{"compound": "P63/mmc Pm(0001) on R-3m KYS2(10-14)", "method": "r²SCAN+rVV10", "d_min (film–substrate) [Å]": 2.81, "interfacial dipole [eV]": 0.860}
{"compound": "anti-Ruddlesden–Popper Ca4Bi2O(001) grown on monoclinic ScTaO4(11-1)", "method": "r²SCAN+rVV10", "work of interfacial separation [J/m2]": 0.771, "d_min (film–substrate) [Å]": 2.20, "interfacial dipole [eV]": -0.158}
{"compound": "rhombohedral RbLuO2(0001) grown on tetragonal YPO4(100)", "method": "r²SCAN+rVV10", "work of interfacial separation [J/m2]": 0.315, "d_min (film–substrate) [Å]": 3.08, "interfacial dipole [eV]": -0.671}
{"compound": "SnSe on HfNCl", "method": "r²SCAN+rVV10", "binding energy Eb [meV/Å^2]": 14.5, "interfacial distance [Å]": 3.45, "interfacial dipole [eV]": 0.125}
{"compound": "P4/nmm PrOI(001) on P31c Ge3N4(10-10)", "method": "r²SCAN+rVV10 with HSE06 band edges", "remark": "4f levels left out", "valence band step from Ge3N4 to PrOI [eV]": -1.11, "conduction band step from Ge3N4 to PrOI [eV]": -0.610}
{"compound": "TiN(001) deposited on bixbyite-structured In2O3(110)", "method": "r²SCAN+rVV10 with HSE06 band edges", "φBn [eV]": -0.519}
{"compound": "trigonal BaMg2Sb2(0001) grown on tetragonal SnO2(101), fit 2", "method": "r²SCAN+rVV10", "work of interfacial separation [J/m2]": 1.62, "d_min (film–substrate) [Å]": 1.93, "interfacial dipole [eV]": -1.57}
{"compound": "Pm-3m CuAu3(100) on F-43m ZnTe(100)", "method": "r²SCAN+rVV10", "d_min (film–substrate) [Å]": 2.50, "interfacial dipole [eV]": -0.607}